DFT results

Q: What does r2SCAN + one-dimensional multiphonon theory with HSE06 coupling give for the Sn-Zn pair (Sn<sub>Si</sub>–Zn<sub>Si</sub>) in Si (N↑ − N↓ equivalent to 1 μB at q = -1 and 0 μB at q = -2) (remark: such values missed their lab check badly, and real capture can be far faster)?
A: The electron trapping cross-section at 300 K, direct multiphonon mechanism, trap charge -1 before capture is 4.4e-18 cm².

Q: What does DD-r2SCAN + one-dimensional multiphonon theory with HSE06 coupling give for a Zn substitutional on Ti in anatase TiO<sub>2</sub> (N↑ − N↓ equivalent to 1 μB at q = +1 and 0 μB at q = 0) (remark: the same atoms are lower as another defect; the host also self-traps holes; from an extrapolated curve; such values missed their lab check badly, and real capture can be far faster)?
A: The σ<sub>p</sub> (direct multiphonon, 300 K, q = 0) is 1e-14 cm².

Task: estimate the DD-r2SCAN + one-dimensional multiphonon theory with HSE06 coupling result for the Sc-Cu pair (Sc<sub>Hf</sub>–Cu<sub>i</sub>) in monoclinic HfO<sub>2</sub> (N↑ − N↓ equivalent to 1 μB at q = +1 and 0 μB at q = 0) (remark: other routes probably dominate; depends on where the coupling is taken; such values missed their lab check badly, and real capture can be far faster).
Answer: electron trapping cross-section at 300 K, direct multiphonon mechanism, trap charge +1 before capture 9.5e-22 cm²

Task: estimate the r2SCAN + one-dimensional multiphonon theory with HSE06 coupling result for the F-vacancy pair (F<sub>C</sub>–v<sub>C</sub>) in 4H-SiC in P6<sub>3</sub>mc (both on k sites of C, spin moment 0 μB in charge state +3 and 1 μB in charge state +2, metastable in charge state +3) (remark: the repulsion is overstated; such values missed their lab check badly, and real capture can be far faster).
Answer: σ<sub>p</sub> (direct multiphonon, 300 K, q = +2) 7.2e-20 cm²

Task: estimate the DD-r2SCAN + one-dimensional multiphonon theory with HSE06 coupling result for N on O's site in rutile GeO2 in P42/mnm (net spin 1 μB at charge 0 and 0 μB at charge -1) (remark: other routes probably dominate; depends on where the coupling is taken; such values missed their lab check badly, and real capture can be far faster).
Answer: electron trapping cross-section at 300 K, direct multiphonon mechanism, trap charge 0 before capture 9.1e-19 cm²

Q: What does DD-r2SCAN + one-dimensional multiphonon theory with HSE06 coupling give for a La substitutional on Ca in cubic CaF<sub>2</sub> (net magnetization 1 μB (q = 0), 0 μB (q = -1), metastable geometry for q = -1) (remark: a lower electronic state was found; such values missed their lab check badly, and real capture can be far faster)?
A: The electron trapping cross-section at 300 K, direct multiphonon mechanism, trap charge 0 before capture is 4.4e-15 cm².

Q: What does r2SCAN + one-dimensional multiphonon theory with HSE06 coupling give for the Ta-H pair (Ta<sub>Hf</sub>–H<sub>i</sub>) in ordered Hf<sub>0.5</sub>Zr<sub>0.5</sub>O<sub>2</sub> in Pc (net magnetization 1 μB (q = -1), 0 μB (q = -2), metastable geometry for q = -2) (remark: such values missed their lab check badly, and real capture can be far faster)?
A: The electron trapping cross-section at 300 K, direct multiphonon mechanism, trap charge -1 before capture is 1.8e-19 cm².

Task: estimate the DD-r2SCAN + one-dimensional multiphonon theory with HSE06 coupling result for H at an interstitial site in cubic BAs in F-43m (N↑ − N↓ equivalent to 0 μB at q = +1 and 1 μB at q = 0) (remark: other routes probably dominate; such values missed their lab check badly, and real capture can be far faster).
Answer: σ<sub>p</sub> (direct multiphonon, 300 K, q = 0) 1.9e-18 cm²

Task: estimate the DD-r2SCAN + one-dimensional multiphonon theory with HSE06 coupling result for antisite B on the N sublattice in c-BN (N↑ − N↓ equivalent to 0 μB at q = +2 and 1 μB at q = +1) (remark: a lower electronic state was found; the spin is unsure; such values missed their lab check badly, and real capture can be far faster).
Answer: σ<sub>p</sub> (direct multiphonon, 300 K, q = +1) 1.3e-17 cm²

Task: estimate the HSE06 + one-dimensional multiphonon theory result for a Bi substitutional on Y in cubic Y<sub>2</sub>O<sub>3</sub> in Ia-3 (Y site type: 6 × O at mean 2.28 Å, spin polarization 1 μB at q = -1 and 0 μB at q = -2, metastable minimum used for q = -2) (remark: one charge is never the lowest (negative U); such values missed their lab check badly, and real capture can be far faster).
Answer: electron trapping cross-section at 300 K, direct multiphonon mechanism, trap charge -1 before capture 3.5e-17 cm², electron trapping cross-section at 150 K, direct multiphonon mechanism, trap charge -1 before capture 1.1e-17 cm², electron trapping cross-section at 450 K, direct multiphonon mechanism, trap charge -1 before capture 5.4e-17 cm², electron capture coefficient C<sub>n</sub> at 300 K by direct multiphonon capture, initial charge state -1 5.6e-10 cm³/s and local Arrhenius activation energy of the electron-capture cross-section σ<sub>n</sub> at about 300 K, trap charge -1 before capture 0.03 eV

Task: estimate the r2SCAN + one-dimensional multiphonon theory with HSE06 coupling result for the P-P pair (P<sub>Si</sub>–P<sub>Si</sub>) in β-Si<sub>3</sub>N<sub>4</sub> in P6<sub>3</sub>/m (net magnetization 1 μB (q = +1), 0 μB (q = 0), metastable geometry for q = +1) (remark: it has rearranged away from the named sites; one charge is never the lowest (negative U); such values missed their lab check badly, and real capture can be far faster).
Answer: σ<sub>p</sub> (direct multiphonon, 300 K, q = 0) 6.3e-16 cm²

Q: What does HSE06 + one-dimensional multiphonon theory give for the Al-vacancy pair (Al<sub>Ga</sub>–v<sub>Zn</sub>) in InGaZnO<sub>4</sub> in P2/m (ordered cations, spin moment of 1 μB in the +1 charge state and 0 μB in the 0 charge state) (remark: one charge is never the lowest (negative U); the carrier changes its orbital on the way; other routes probably dominate; such values missed their lab check badly, and real capture can be far faster)?
A: The electron trapping cross-section at 300 K, direct multiphonon mechanism, trap charge +1 before capture is 3.9e-15 cm², the electron trapping cross-section at 150 K, direct multiphonon mechanism, trap charge +1 before capture is 8.7e-15 cm², the electron trapping cross-section at 450 K, direct multiphonon mechanism, trap charge +1 before capture is 2.4e-15 cm², the electron capture coefficient C<sub>n</sub> at 300 K by direct multiphonon capture, initial charge state +1 is 9.2e-08 cm³/s and the local Arrhenius activation energy of the electron-capture cross-section σ<sub>n</sub> at about 300 K, trap charge +1 before capture is -0.03 eV.

Task: estimate the HISS + one-dimensional multiphonon theory with HSE06 coupling result for a Ga substitutional on Zr in baddeleyite (ZrO<sub>2</sub>) (N↑ − N↓ equivalent to 3 μB at q = +2 and 2 μB at q = +1) (remark: the same atoms are lower as another defect; the host also self-traps holes; such values missed their lab check badly, and real capture can be far faster).
Answer: σ<sub>p</sub> (direct multiphonon, 300 K, q = +1) 2.1e-18 cm²

Task: estimate the DD-r2SCAN + one-dimensional multiphonon theory with HSE06 coupling result for a P substitutional on O in β-Ga<sub>2</sub>O<sub>3</sub> (O site type: 3 × Ga at mean 1.91 Å, spin polarization 1 μB at q = +2 and 0 μB at q = +1, metastable minimum used for q = +1) (remark: one charge is never the lowest (negative U); other routes probably dominate; such values missed their lab check badly, and real capture can be far faster).
Answer: electron trapping cross-section at 300 K, direct multiphonon mechanism, trap charge +2 before capture 4.1e-19 cm²

Q: What does HISS + one-dimensional multiphonon theory with HSE06 coupling give for a N substitutional on O in hexagonal La<sub>2</sub>O<sub>3</sub> (N↑ − N↓ equivalent to 0 μB at q = +5 and 1 μB at q = +4) (remark: an unsure charge correction; the host also self-traps holes; the repulsion is overstated; such values missed their lab check badly, and real capture can be far faster)?
A: The σ<sub>p</sub> (direct multiphonon, 300 K, q = +4) is 1.1e-22 cm².

Task: estimate the HSE06 + one-dimensional multiphonon theory result for a Tc substitutional on In in InP (N↑ − N↓ equivalent to 1 μB at q = +1 and 0 μB at q = 0) (remark: from an extrapolated curve; other routes probably dominate; depends on where the coupling is taken; such values missed their lab check badly, and real capture can be far faster).
Answer: σ<sub>p</sub> (direct multiphonon, 300 K, q = 0) 1.5e-20 cm², σ<sub>p</sub> (direct multiphonon, 150 K, q = 0) 2.8e-21 cm², σ<sub>p</sub> (direct multiphonon, 450 K, q = 0) 5.1e-20 cm², hole trapping coefficient at 300 K via direct multiphonon emission, trap charge state 0 prior to capture 2.2e-13 cm³/s and activation energy of the hole capture cross section near 300 K for charge state 0 0.08 eV

Q: What does HISS + one-dimensional multiphonon theory with HSE06 coupling give for a Rh substitutional on Ga in GaP (N↑ − N↓ equivalent to 0 μB at q = +2 and 1 μB at q = +1) (remark: such values missed their lab check badly, and real capture can be far faster)?
A: The σ<sub>p</sub> (direct multiphonon, 300 K, q = +1) is 2.2e-16 cm².

Task: estimate the HISS + one-dimensional multiphonon theory with HSE06 coupling result for Li on Ga's site next to interstitial F in wurtzite GaN in P63mc (net spin 1 μB at charge 0 and 0 μB at charge -1) (remark: the same atoms are lower as another defect; such values missed their lab check badly, and real capture can be far faster).
Answer: electron trapping cross-section at 300 K, direct multiphonon mechanism, trap charge 0 before capture 4.8e-24 cm²

Task: estimate the DD-r2SCAN + one-dimensional multiphonon theory with HSE06 coupling result for a Rh substitutional on Sn in tetragonal rutile SnO<sub>2</sub> (N↑ − N↓ equivalent to 1 μB at q = 0 and 0 μB at q = -1) (remark: other routes probably dominate; such values missed their lab check badly, and real capture can be far faster).
Answer: electron trapping cross-section at 300 K, direct multiphonon mechanism, trap charge 0 before capture 6.3e-20 cm² and σ<sub>p</sub> (direct multiphonon, 300 K, q = -1) 2.1e-22 cm²

Task: estimate the DD-r2SCAN + one-dimensional multiphonon theory with HSE06 coupling result for the Ga-vacancy pair (Ga<sub>In</sub>–v<sub>In</sub>) in bixbyite In<sub>2</sub>O<sub>3</sub> in Ia-3 (In sites: CN = 6 to O, d<sub>avg</sub> = 2.19 Å, and CN = 6 to O, d<sub>avg</sub> = 2.19 Å, M = 1 μB (q = 0), 0 μB (q = -1)) (remark: the host also self-traps holes; from an extrapolated curve; other routes probably dominate; such values missed their lab check badly, and real capture can be far faster).
Answer: σ<sub>p</sub> (direct multiphonon, 300 K, q = -1) 7.4e-17 cm²

Q: What does HSE06 + one-dimensional multiphonon theory give for the Zr-H pair (Zr<sub>Si</sub>–H<sub>i</sub>) in alpha-quartz SiO<sub>2</sub> (N↑ − N↓ equivalent to 0 μB at q = +1 and 1 μB at q = 0) (remark: one charge is never the lowest (negative U); from an extrapolated curve; near or past the s-wave limit, so it only shows fast capture; depends on where the coupling is taken; such values missed their lab check badly, and real capture can be far faster)?
A: The electron trapping cross-section at 300 K, direct multiphonon mechanism, trap charge +1 before capture is 4.2e-14 cm², the electron trapping cross-section at 150 K, direct multiphonon mechanism, trap charge +1 before capture is 4.5e-14 cm², the electron trapping cross-section at 450 K, direct multiphonon mechanism, trap charge +1 before capture is 4.8e-14 cm², the electron capture coefficient C<sub>n</sub> at 300 K by direct multiphonon capture, initial charge state +1 is 7.1e-07 cm³/s and the local Arrhenius activation energy of the electron-capture cross-section σ<sub>n</sub> at about 300 K, trap charge +1 before capture is 0.01 eV.

Task: estimate the DD-r2SCAN + one-dimensional multiphonon theory with HSE06 coupling result for the Mg-H pair (Mg<sub>Al</sub>–H<sub>i</sub>) in AlN (net magnetization 0 μB (q = 0), 1 μB (q = -1), metastable geometry for q = -1) (remark: one charge is never the lowest (negative U); one vibration describes it poorly; such values missed their lab check badly, and real capture can be far faster).
Answer: electron trapping cross-section at 300 K, direct multiphonon mechanism, trap charge 0 before capture 5.3e-17 cm²

Q: What does r2SCAN + one-dimensional multiphonon theory with HSE06 coupling give for a Re substitutional on Mg in MgO (N↑ − N↓ equivalent to 3 μB at q = +2 and 2 μB at q = +1) (remark: from an extrapolated curve; other routes probably dominate; such values missed their lab check badly, and real capture can be far faster)?
A: The electron trapping cross-section at 300 K, direct multiphonon mechanism, trap charge +2 before capture is 7.8e-24 cm².

Task: estimate the HSE06 + one-dimensional multiphonon theory result for Ta at an interstitial site in alpha-Al<sub>2</sub>O<sub>3</sub> in R-3c (N↑ − N↓ equivalent to 1 μB at q = +2 and 2 μB at q = +1) (remark: one charge is never the lowest (negative U); other routes probably dominate; such values missed their lab check badly, and real capture can be far faster).
Answer: electron trapping cross-section at 300 K, direct multiphonon mechanism, trap charge +2 before capture 2e-18 cm², electron trapping cross-section at 150 K, direct multiphonon mechanism, trap charge +2 before capture 2.8e-18 cm², electron trapping cross-section at 450 K, direct multiphonon mechanism, trap charge +2 before capture 2.8e-18 cm², electron capture coefficient C<sub>n</sub> at 300 K by direct multiphonon capture, initial charge state +2 3.7e-11 cm³/s and local Arrhenius activation energy of the electron-capture cross-section σ<sub>n</sub> at about 300 K, trap charge +2 before capture 0.01 eV

Task: estimate the DD-r2SCAN + one-dimensional multiphonon theory with HSE06 coupling result for Se on As's site next to a vacancy of As in zinc-blende GaAs in F-43m (net spin 1 μB at charge -1 and 0 μB at charge -2, in a metastable form at charge -1) (remark: one charge is never the lowest (negative U); the same atoms are lower as another defect; it has rearranged away from the named sites; from an extrapolated curve; other routes probably dominate; such values missed their lab check badly, and real capture can be far faster).
Answer: σ<sub>p</sub> (direct multiphonon, 300 K, q = -2) 1.7e-21 cm²

Q: What does DD-r2SCAN + one-dimensional multiphonon theory with HSE06 coupling give for the Ag-vacancy pair (Ag<sub>Zn</sub>–v<sub>O</sub>) in ZnO (N↑ − N↓ equivalent to 0 μB at q = +1 and 1 μB at q = 0) (remark: one charge is never the lowest (negative U); from an extrapolated curve; near or past the s-wave limit, so it only shows fast capture; such values missed their lab check badly, and real capture can be far faster)?
A: The electron trapping cross-section at 300 K, direct multiphonon mechanism, trap charge +1 before capture is 4.2e-12 cm².

Task: estimate the DD-r2SCAN + one-dimensional multiphonon theory with HSE06 coupling result for a missing Sr atom in antiferrodistortive SrTiO<sub>3</sub> (N↑ − N↓ equivalent to 1 μB at q = -1 and 0 μB at q = -2) (remark: one charge is never the lowest (negative U); depends on the cell's size; may include a distortion of the host itself; from an extrapolated curve; other routes probably dominate; such values missed their lab check badly, and real capture can be far faster).
Answer: σ<sub>p</sub> (direct multiphonon, 300 K, q = -2) 4.4e-16 cm²

Q: What does DD-r2SCAN + one-dimensional multiphonon theory with HSE06 coupling give for a Cl substitutional on O in cuprite Cu<sub>2</sub>O (net magnetization 1 μB (q = 0), 0 μB (q = -1), metastable geometry for q = -1) (remark: it has rearranged away from the named sites; one charge is never the lowest (negative U); such values missed their lab check badly, and real capture can be far faster)?
A: The electron trapping cross-section at 300 K, direct multiphonon mechanism, trap charge 0 before capture is 3.9e-18 cm².

Task: estimate the DD-r2SCAN + one-dimensional multiphonon theory with HSE06 coupling result for a N substitutional on O in rhombohedral LaAlO<sub>3</sub> (N↑ − N↓ equivalent to 1 μB at q = +4 and 0 μB at q = +3) (remark: it has rearranged away from the named sites; the repulsion is overstated; such values missed their lab check badly, and real capture can be far faster).
Answer: σ<sub>p</sub> (direct multiphonon, 300 K, q = +3) 3.6e-20 cm²